crystal & system & theory & remark & result \\
\hline
K adatom on free-standing 1H-MoSe₂ monolayer with a Mo monovacancy & - & HSE06+rVV10 on r2SCAN+rVV10 geometries & the same calculation in r2SCAN+rVV10 missed its lab check & binding strength at the deepest site, measured from the isolated atom (positive if bound) 2.95 eV; ETS (through-sheet penetration, free atom = 0) -0.72 eV; ΔE at the most stable site, relative to an adatom on the defect-free sheet -1.37 eV; transition-state energy of through-layer migration, adatom on the pristine layer as reference 0.86 eV \\
an isolated pair of neutral S and Ir atoms & lowest electronic state found, head-on collision, by centre-of-mass energy & scalar-relativistic PBE0 & not checked against measurements; lacks spin-orbit coupling, which matters here & r_min at 1 eV 1.605 Å; r_min at 3 eV 1.554 Å; r_min at 10 eV 1.440 Å; r_min at 30 eV 1.273 Å; r_min at 100 eV 1.044 Å \\